Simulation summary

## calcium indium phosphide Ca₃InP₃ (Pnma), (001) face, Ca-terminated, with Ca and P beneath, from the bulk band edges
r2SCAN meta-GGA results
EA: 1.47 eV

## orthorhombic chromium vanadate, (112) face, terminated by 2 O, with O beneath, from the bulk band edges
r2SCAN+U results
EA: 5.01 eV

## lanthanum gadolinium oxide La₅Gd₃O₁₂ (P1), (011̄) face, O-terminated, with La₂GdO₃ beneath, from the bulk band edges
r2SCAN meta-GGA results
EA: 0.70 eV

## La₄As₂O₃S₆ (Iba2), (010) face, terminated by half a plane of O, with LaS beneath, from the bulk band edges
r2SCAN meta-GGA results
EA: 3.21 eV

## ordered Hf₀.₅Ti₀.₅O₂ (I4̄m2), (001) face, O-terminated, with Ti beneath, from the bulk band edges
r2SCAN meta-GGA results
EA: 4.35 eV

## barium titanium sulfide Ba₂TiS₄ (Pnma), (100) face, Ba-terminated, with 2 S, S, Ti and BaS beneath, from the bulk band edges
r2SCAN+rVV10 results
EA: 3.05 eV

## Ba2CaSeO6 (Fm-3m), (111) surface, ending in half a plane of Ca over Ba, from the bulk band edges
r2SCAN meta-GGA results
EA: 0.02 eV

## ordered Ba₀.₅Ca₀.₅O₂ (P1̄), (110) face, O-terminated, with O and BaCa beneath, from the bulk band edges
r2SCAN meta-GGA results
EA: 0.73 eV